First-principles data

Task: estimate the PBE+D3(BJ) result for a 2D sheet of ε-InSe (3 layers).
Answer: energy of cleavage 0.31 J/m²

Q: What does LDA give for a 2D sheet of tetragonal CuO2Sn in P4mm, #99 (1 layer) (remark: doubtful: it includes the strain energy of another functional's geometry)?
A: The energy of cleavage is 0.18 J/m².

Q: What does SevenNet-0+D3(BJ) (machine-learned potential) give for a 2D sheet of rhombohedral Sb2Se2Te in R-3m, #166 (3 layers)?
A: The energy of cleavage is 0.52 J/m².

Q: What does PBE+D3(BJ) give for a 2D sheet of rhombohedral SSb2SeTe in R3m, #160 (2 layers)?
A: The energy of cleavage is 0.42 J/m².

Task: estimate the LDA result for a sheet of O1-NiO2 in P-3m1 (1 layer).
Answer: energy of cleavage 0.40 J/m²

Task: estimate the MACE-MPA-0+D3(BJ) (machine-learned potential) result for a 2D sheet of monoclinic HfSSe in C2/m, #12 (3 layers).
Answer: energy of cleavage 0.45 J/m²

Task: estimate the PET-OMAD-S+D3(BJ) (machine-learned potential) result for a 2D sheet of trigonal ordered GaTe0.5Se0.5 in P-3m1, #164 (2 layers).
Answer: energy of cleavage 0.44 J/m²

Q: What does vdW-DF-C09 give for a 2D sheet of orthorhombic BrClOV in Imm2, #44 (3 layers)?
A: The energy of cleavage is 0.41 J/m².